At the r2SCAN level, Y12Ni6Pb (Im-3, No. 204) shows a volume of 24.4 Å³ per atom.
According to spin-polarised G₀W₀@r²SCAN, KNaNi2O4 (C2/m, No. 12) (start: r²SCAN) has a G0W0 quasiparticle energy of the lowest unoccupied d level measured from EC (r2SCAN start) of 0.00 eV.
At the r2SCAN level, YV2Al4 (I4/mmm, No. 139) shows a bulk modulus B0 of 120 GPa.
According to PBE, K2LaAuTe3 (P6_3/mmc, No. 194) has a calculated band gap of 0.00 eV.
According to r2SCAN, VClF2 (Pnma, No. 62) has a volume of 17.1 Å³ per atom.
According to r2SCAN, NaCuFe2S4 (P1, No. 1) has a volumetric mass density of 3.09 g/cm³, an energy relative to competing phases of 32 meV atom⁻¹ and a cohesion energy of 3.96 eV atom⁻¹.
At the r2SCAN level, CrSeO4 (Pm, No. 6) shows a volumetric mass density of 4.40 g/cm³, an energy relative to competing phases of 233 meV atom⁻¹ and a cohesion energy of 4.12 eV atom⁻¹.
At the PBE level, La3IO8 (R-3m, No. 166) shows a volumetric mass density of 6.06 g/cm³, an energy relative to competing phases of -48 meV atom⁻¹ and a cohesion energy of 5.57 eV atom⁻¹.